DFT results

Calculations on c-GaN with 10^16 cm⁻³ of Mg incorporated during growth (1100 °C, anion share 1, 10^0 bar hydrogen) and a subsequent anneal at 1000 °C with r2SCAN (remark: hydrogen from H2 or its compound with the anion, whichever gives it the lower chemical potential) yield a Fermi level at 300 K of 0.239 eV and an acceptor level of 0.127 eV.
With r2SCAN, we obtain for a crystal of GeO2 grown under hydrogen at 10^0 bar, anion share 0.9 and a temperature of 700 °C, with gallium doping of 10^18.3 per cm³ (remark: hydrogen from H2 or its compound with the anion, whichever gives it the lower chemical potential) a Fermi level at 300 K of 0.105 eV, an acceptor level of 0.112 eV, a log10 of the compensating charge per cm³ of 15.56 and a supersaturation of -0.438 eV.